Simulation summary

Crystal	Symmetry	Case	Theory	Remark	Heat of formation [eV per atom]
Ni4PtAl3	P4/mmm, No. 123	-	BLYP	doubtful: it includes the strain energy of another functional's geometry	-0.58
ordered Al0.75Ga0.25PS3Se	P1, No. 1	-	HSE	doubtful: it includes the strain energy of another functional's geometry	-0.56
AgP3O8	C2/m, No. 12	-	AM05	-	-1.74
Cu4FeSi2S7	C2, No. 5	-	r²SCAN	not the ground state	-0.59
CaAuBi	P63/mmc, No. 194	-	LDA	-	-0.67
Mn2V3AlS8	R-3m, No. 166	-	PET-OMat-S (machine-learned potential)	-	-0.84
CuBeSe2	I-42d, No. 122	-	PET-OMat-S (machine-learned potential)	-	-0.41
Sc3CuGa3Ge2	P-62m, No. 189	-	GGA-PBEsol	-	-0.65
V2Mn4GeSi	P4/mmm	-	PET-OMat-S (machine-learned potential)	-	-0.31
Cr2MoTe6	C2/m, No. 12	-	SevenNet-0 (machine-learned potential)	doubtful: it includes the strain energy of another functional's geometry	-0.26
BiAlF6	R-3, No. 148	-	GGA-PBEsol	-	-2.98
Ba2SrAg3In9	Fmm2	-	HSE	doubtful: it includes the strain energy of another functional's geometry	-0.40
ordered Mg0.5Zn0.5LaAl	Immm, No. 71	-	SOGGA	-	-0.25
In4Al3Sb7	R3m, No. 160	R3m-ordered, unlike-pair fraction 29%	GGA-PBEsol	-	-0.08
Sr2Pt3ZnGe4	P-4m2, No. 115	-	optB88-vdW	-	-0.73
LiVPt2	P4/mmm, No. 123	-	GGA-PBEsol	-	-0.57